When Ta2NbSe6H3 [Cm] is calculated with r2SCAN+D3(BJ), the E_form is -0.87 eV/atom.
We ran N12 on Na5SbO5 [C2/m] and found that its calculated band gap E_g is 2.02 eV.
We ran sX-LDA on As1 Pd1 S1(001) [P213] (11.8 Å thick) (remark: doubtful: this k-mesh is coarse for a metal) and found that its E_vac − E_CBM is 5.42 eV.
We ran HSE06 hybrid DFT on a sheet of AuTlBr4 [C2/m] (1 layer) and found that its E_vac − E_VBM is 7.17 eV.
When the (0001) surface of 9R Li [R-3m] (7.4 Å film) is calculated with GGA-PBEsol, the DOS near E_F (about ±0.2 eV) is 0.534 states/eV per atom.
We ran GGA-PBEsol on As1 Ca1 F1 Ru1(100) [P4/nmm] (4.0 Å thick) and found that its surface energy σ is 1.26 J/m^2.
We ran r2SCAN+D3(BJ)+SOC on a neutral Sb-site vacancy (site 1 of 3) in In7 P4 Sb3 [P1] (relative to the pure elements, supercell of 28 atoms) (remark: doubtful: it includes the strain energy of another functional's geometry) and found that its ΔE_f is 2.38 eV.
We ran optPBE-vdW on a neutral Ga-on-Co antisite in BaCoGa4 [Pmma] (24-atom cell) and found that its DOS near E_F (about ±0.4 eV) is 0.388 states/eV per atom.
When Mn-site Na in hexagonal Mn3Ga (1/18 substitution) is calculated with r2SCAN+rVV10 (remark: not the ground state), the DOS near E_F (about ±0.4 eV) is 0.705 states/eV per atom, the spin polarisation near the Fermi level is -48.51 %, the net magnetic moment of the simulation cell (spin only) is 62.01 μ_B and the largest on-site spin moment is 3.821 μ_B.
We ran r2SCAN+D3(BJ)-ATM on a neutral Rb-site vacancy in Ga1 H1 P1 Rb1 [P3m1] (relative to the pure elements, supercell of 36 atoms) and found that its ΔE_f is 2.52 eV.
We ran HSE12s on Bi1 O6 Sb1 Y2 [R3] (remark: doubtful: it includes the strain energy of another functional's geometry) and found that its excess enthalpy over a mechanical mixture of R3c YBiO3 and R3c YSbO3 is 6.152 meV atom⁻¹.
When a neutral Ta vacancy (site 1 of 3) in Ta3W3Mo [Cm] (28-atom cell) is calculated with HSE12s, the DOS near E_F (about ±0.4 eV) is 0.576 states/eV per atom.